| formula | case | theory | remark | ionization potential (IP) [eV] |
|---|---|---|---|---|
| Zr2S3Se | sheet | LAK | - | 6.6 |
| IrNbS4 | nanosheet | HSE06 | - | 5.7 |
| GeBi2Te4 | nanosheet, +1% biaxial strain in its plane | PBEsol | - | 5.2 |
| PtTe2 | sheet, +1.5% uniaxial strain along a shortest lattice vector | PBE | - | 4.8 |
| Cu2WS4 | nanosheet, +1% uniaxial strain in its plane, at right angles to a shortest lattice vector | PBEsol | - | 5.7 |
| ordered GeTe0.5Se0.5 | nanosheet, +1% uniaxial strain along a shortest lattice vector | RPBE | doubtful | 4.3 |
| In3GaSe3S | sheet, +1.2% biaxial strain in its plane | HSE06@PBE | - | 6.4 |
| Sb2Te3 | nanosheet, -1% biaxial strain in its plane | PBE | - | 4.9 |
| Ge2SSe | sheet, +4% biaxial strain in its plane | PBEsol | - | 5.0 |
| Bi2Sb4Se6Te3 | nanosheet | r²SCAN | - | 5.7 |
| ZrSe2 | sheet | rVV10 | - | 5.7 |
| BiSBr | nanosheet, -0.75% biaxial strain in its plane | PBEsol | doubtful: the k-points may have missed a band edge, or a crossing of bands | 6.6 |
| Ba3SnO4 | nanosheet | SCAN | doubtful | 3.2 |
| GaSbTe3 | sheet | PBE+rVV10L | - | 4.8 |
| Sb2Ge3O9 | nanosheet | PBE0@PBE | - | 7.7 |
| BiSbS3 | nanosheet, +1.5% uniaxial strain in its plane, at right angles to a shortest lattice vector | LDA | doubtful | 6.0 |
| As | nanosheet, +1% biaxial strain in its plane | MS2 | doubtful: it relaxed to a cell whose proportions differ from the given one's by over 8% | 4.9 |
| BiVBr6 | nanosheet, +3% uniaxial strain along a shortest lattice vector | PBEsol | - | 5.5 |
| WMoSe4 | sheet, +1.5% biaxial strain in its plane | HSE06@PBE | - | 5.4 |
| WMoSe3Te | nanosheet | PBE | doubtful | 5.3 |
| ordered W0.5Mo0.5S2 | nanosheet | PBE | - | 5.8 |
| GeTaVS6 | nanosheet, +6% uniaxial strain in its plane, at right angles to a shortest lattice vector, other dimensions held | PBEsol | - | 5.7 |
| ordered As2S1.5Se1.5 | nanosheet | PBE | doubtful | 5.2 |
| PbSe | nanosheet | PBEsol | - | 4.4 |
| Tl2O | sheet | PBEsol | - | 4.9 |
| ZrSn3S8 | nanosheet | PBEsol | - | 6.6 |
| GeS | nanosheet, -2.4% biaxial strain in its plane | revPBE | - | 5.1 |
| NbSI2 | sheet | r²SCAN | - | 5.5 |
| ordered Bi2Se0.5Te2.5 | nanosheet, +2% uniaxial strain along a shortest lattice vector | PBE | doubtful | 5.7 |
| Sc2Se2Te | sheet | BLYP | doubtful | 5.3 |
| Mn2AsPS6 | nanosheet, +1.5% biaxial strain in its plane | SCAN | doubtful | 5.8 |
| WSe2 | nanosheet | PBE | - | 5.1 |